Formula; System; Functional; Remark; Result
amorphous In-Ga-Zn oxide (In:Ga:Zn = 1:2:1); "O atom (bonded to 2 In, 1 Ga and 1 Zn; 3.87 Å from the defect) at interstitial H (charge -1; as H on metal; nearest metals Ga at 1.6 Å, Zn at 2.1 Å, In at 2.8 Å, Zn at 3.0 Å and Zn at 3.2 Å)"; LAK on r2SCAN geometries; "such values missed their lab check; a learned potential made the glass; usually not the lowest form at this charge"; ¹⁷O quadrupole coupling C_Q (eQV_zz/h) -0.72 MHz
amorphous indium gallium oxide with an atomic In:Ga ratio of 2:1; "O atom (bonded to 1 In and 2 Ga; 2.92 Å from the defect) at interstitial H (charge -1; as H on metal; nearest metals In at 1.8 Å, Ga at 2.5 Å, Ga at 2.8 Å, Ga at 2.9 Å and Ga at 3.0 Å)"; LAK on r2SCAN geometries; "such values missed their lab check; a learned potential made the glass; usually not the lowest form at this charge; includes a lasting rearrangement of the glass"; ¹⁷O quadrupole coupling C_Q (eQV_zz/h) 4.27 MHz
In-Ga-Zn oxide (amorphous, 2:1:3 metal atomic ratio); "O atom (bonded to 1 In and 3 Zn; to 2 In and 2 Zn without the defect; 2.82 Å from the defect) at interstitial H (charge -1; as a hydroxyl; nearest metals Zn at 2.5 Å, Zn at 2.6 Å, In at 2.8 Å, Ga at 3.0 Å and In at 3.2 Å)"; r2SCAN; "such values missed their lab check; a learned potential made the glass; it may ionize in a larger cell; metals trap two of the electrons, and in HSE06 such forms are almost never as stable as charge +1; includes a lasting rearrangement of the glass; the sign means little, as η is near 1"; "¹⁷O quadrupole coupling C_Q (eQV_zz/h) -1.36 MHz; asymmetry parameter of the nuclear quadrupole interaction 0.95"
In-Ga-Zn oxide (amorphous, 3:2:1 metal atomic ratio); "O atom (bonded to 1 In and 2 Ga; 2.43 Å from the defect) at an O vacancy with one H 2.3 Å away (charge -1; as H on metal; the missing O was bonded to 2 In and 2 Ga; the metals nearest to the vacant site are In at 1.8 Å, Ga at 2.2 Å, In at 2.4 Å, Ga at 2.4 Å and In at 2.8 Å)"; HSE06 on r2SCAN geometries; "such values missed their lab check; a learned potential made the glass; metals trap two of the electrons, and in HSE06 such forms are almost never as stable as charge +1"; ¹⁷O quadrupole coupling C_Q (eQV_zz/h) 4.65 MHz
amorphous In-Ga oxide (In:Ga = 1:5); "O atom (bonded to 3 Ga; 3.29 Å from the defect) at interstitial H (charge +1; as a hydroxyl; nearest metals Ga at 2.5 Å, Ga at 2.6 Å, In at 2.8 Å, Ga at 2.8 Å and In at 2.9 Å)"; LAK on r2SCAN geometries; "such values missed their lab check; a learned potential made the glass"; ¹⁷O quadrupole coupling C_Q (eQV_zz/h) 5.14 MHz
amorphous gallium zinc oxide with an atomic Ga:Zn ratio of 1:2; "O atom (bonded to 3 Zn; 3.89 Å from the defect) at interstitial H (charge -1; as H on metal; nearest metals Zn at 1.6 Å, Zn at 1.7 Å, Zn at 2.9 Å, Zn at 3.1 Å and Ga at 3.2 Å)"; r2SCAN; "such values missed their lab check; a learned potential made the glass; usually not the lowest form at this charge"; "¹⁷O quadrupole coupling C_Q (eQV_zz/h) 4.80 MHz; asymmetry parameter of the nuclear quadrupole interaction 0.76"
amorphous In-Zn oxide (In:Zn = 1:1); "O atom (bonded to 4 In; 2.63 Å from the defect) at an O vacancy holding two H (charge 0; as two H on metals; the missing O was bonded to 3 In and 1 Zn; nearest metals Zn at 1.9 Å, In at 2.1 Å, In at 2.2 Å, In at 2.8 Å and In at 3.0 Å)"; LAK on r2SCAN geometries; "such values missed their lab check; a learned potential made the glass"; ¹⁷O quadrupole coupling C_Q (eQV_zz/h) 2.50 MHz
amorphous indium gallium oxide with an atomic In:Ga ratio of 3:1; O atom (bonded to 2 In and 1 Ga at 1.90 to 2.10 Å), undefected host, quenched structure no. 6; r2SCAN; "such values missed their lab check; a learned potential made the glass"; "¹⁷O quadrupole coupling C_Q (eQV_zz/h) 5.29 MHz; asymmetry parameter of the nuclear quadrupole interaction 0.38"
amorphous gallium zinc oxide with an atomic Ga:Zn ratio of 1:5; "O atom (bonded to 4 Zn; 3.81 Å from the defect) at interstitial H (charge -1; as a hydroxyl; nearest metals Zn at 2.3 Å, Zn at 2.5 Å, Zn at 2.8 Å, Zn at 3.0 Å and Zn at 3.4 Å)"; LAK on r2SCAN geometries; "such values missed their lab check; a learned potential made the glass; metals trap two of the electrons, and in HSE06 such forms are almost never as stable as charge +1; includes a lasting rearrangement of the glass"; ¹⁷O quadrupole coupling C_Q (eQV_zz/h) 4.79 MHz
amorphous In-Ga-Zn oxide (In:Ga:Zn = 1:3:6); O atom (bonded to 2 Ga and 1 Zn at 1.82 to 2.10 Å), defect-free, quenched sample 5; r2SCAN; "such values missed their lab check; a learned potential made the glass"; "¹⁷O quadrupole coupling C_Q (eQV_zz/h) 6.15 MHz; asymmetry parameter of the nuclear quadrupole interaction 0.19"
amorphous In-Ga-Zn oxide (In:Ga:Zn = 1:4:1); "O atom (bonded to 1 In, 2 Ga and 1 Zn; 2.68 Å from the defect) at an O vacancy holding one H (charge +1; as H on metal; the missing O was bonded to 2 Ga; nearest metals Ga at 1.8 Å, Ga at 2.4 Å, Zn at 2.7 Å, Ga at 2.9 Å and Zn at 3.0 Å)"; HSE06 on r2SCAN geometries; "such values missed their lab check; a learned potential made the glass"; ¹⁷O quadrupole coupling C_Q (eQV_zz/h) -2.66 MHz
In-Ga-Zn oxide (amorphous, 1:1:4 metal atomic ratio); "O atom (bonded to 1 In, 1 Ga and 2 Zn; 3.47 Å from the defect) at an O vacancy (charge +2; the missing O was bonded to 1 Ga and 2 Zn; nearest metals Zn at 2.1 Å, Zn at 2.3 Å, Ga at 2.9 Å, Zn at 3.1 Å and Zn at 3.2 Å)"; LAK on r2SCAN geometries; "such values missed their lab check; a learned potential made the glass"; ¹⁷O quadrupole coupling C_Q (eQV_zz/h) -1.59 MHz
amorphous Ga2O3; "O atom (bonded to 3 Ga; 3.49 Å from the defect) at interstitial H (charge -1; as H on metal; nearest metals Ga at 1.6 Å, Ga at 2.3 Å, Ga at 3.0 Å, Ga at 3.1 Å and Ga at 3.2 Å)"; LAK on r2SCAN geometries; "such values missed their lab check; a learned potential made the glass; usually not the lowest form at this charge"; ¹⁷O quadrupole coupling C_Q (eQV_zz/h) 2.21 MHz
amorphous gallium zinc oxide with an atomic Ga:Zn ratio of 1:1; "O atom (bonded to 1 Ga and 2 Zn; 3.34 Å from the defect) at an O vacancy holding one H (charge -1; as H on metal; the missing O was bonded to 2 Ga and 1 Zn; nearest metals Ga at 1.2 Å, Ga at 1.7 Å, Zn at 2.7 Å, Ga at 3.5 Å and Zn at 3.6 Å)"; r2SCAN; "such values missed their lab check; a learned potential made the glass; metals trap two of the electrons"; "¹⁷O quadrupole coupling C_Q (eQV_zz/h) 4.66 MHz; asymmetry parameter of the nuclear quadrupole interaction 0.72"
In-Ga-Zn oxide (amorphous, 2:3:1 metal atomic ratio); "O atom (bonded to 1 In, 1 Ga and 1 Zn; 3.98 Å from the defect) at an O vacancy (charge +2; the missing O was bonded to 1 In and 2 Ga; nearest metals Ga at 2.4 Å, In at 2.5 Å, Ga at 3.4 Å, In at 3.4 Å and Ga at 3.4 Å)"; LAK on r2SCAN geometries; "such values missed their lab check; a learned potential made the glass; includes a lasting rearrangement of the glass"; ¹⁷O quadrupole coupling C_Q (eQV_zz/h) 5.09 MHz
amorphous indium gallium oxide with an atomic In:Ga ratio of 1:1; "O atom (bonded to 3 In and 1 Ga; 3.46 Å from the defect) at interstitial H (charge +1; as a hydroxyl; nearest metals Ga at 2.4 Å, Ga at 2.5 Å, In at 2.6 Å, In at 2.6 Å and In at 2.7 Å)"; HSE06 on r2SCAN geometries; "such values missed their lab check; a learned potential made the glass"; ¹⁷O quadrupole coupling C_Q (eQV_zz/h) 3.26 MHz